When CoNi2Si6 (P-3m1) (-3% biaxial strain in the (0001) plane) is calculated with r2SCAN+rVV10, the volume is 12.1 Å³/atom.